Simulation summary

At the DFT-HSE06 level, Er2B3C2 in Cmmm shows a net moment of 0.9 μB/atom. According to DFT-PBEsol, Ni2MnHfLu in Pmmn ((2,2) superlattice) has a net moment of 0.6 μB/atom. At the DFT-PBEsol level, Al3Fe4Si in P4/mmm shows a net moment of 0.2 μB/atom. At the PBEsol+SOC level, CeSeCl in P4/nmm (remark: doubtful: differences from other cells or methods may come from unequal k-meshes, smearings or other settings) shows a net moment of 0.3 μB/atom. At the PBEsol+U+SOC level, NaCuMnTeSe in P3m1 (1 + 1 superlattice) shows a net moment of 1.0 μB/atom. According to r2SCAN+SOC, FeAlAgCuS4 in P2 ((2,2) superlattice) (remark: not the ground state) has a net moment of 0.6 μB/atom. According to HISS, GaInZnCu4Mn in P4mm ((2,2) superlattice) has a net moment of 0.5 μB/atom. At the MS1 level, GaMn2Zr2GeC2 in P-6m2 ((1,1) superlattice) shows a net moment of 0.4 μB/atom.